Formula & Case & Method & net Bader charge of the reacting W atom at the TS [e] & net Bader charge of the reacting C atom at the TS [e] & net Bader charge of the reacting H atom at the TS [e] \\
\hline
clean tungsten (110) surface & reaction Ru(EtCp)(NC4H4) → C11H12NRu* + H* (by C-H scission; Ru(EtCp)(NC4H4) = (ethylcyclopentadienyl)(pyrrolyl)ruthenium), simulation cell cross-section 1.13 nm² & r2SCAN+rVV10 & 0.34 & -0.39 & -0.11 \\